DFT results

When SiGe (Ama2) (+2% uniaxial strain along [010], other dimensions held) is calculated with HSE06@PBE, the calculated E_g^dir is 1.002 eV.
We ran PET-OMat-S (machine-learned potential) on FeNi (R3̄m) and found that its enthalpy of formation is -0.01 eV per atom.
When In₄Ga₂PNAs₄ (C222) is calculated with LDA, the enthalpy of formation is -0.18 eV per atom.
We ran MACE-MPA-0 (machine-learned potential) on ScInO3 (R32) (remark: without LO-TO splitting) and found that its highest-frequency Γ mode without LO–TO splitting is 590 cm-1.